Within r²SCAN+rVV10, the reaction Ge-Se + HCl → Ge-Cl + H-Se of one molecule with one Ge-Se bond in GeSe2 glass (site selected for a low-lying product state, Ge–Se distance 2.4 Å, first shell of 4 Se for the attacked Ge and 2 Ge for the leaving Se, Ge–Se–Ge = 79°) (remark: not checked against measurements; a learned potential made the glass) is found to have a reactant complex energy with respect to the isolated molecule and the empty glass of -0.42 eV.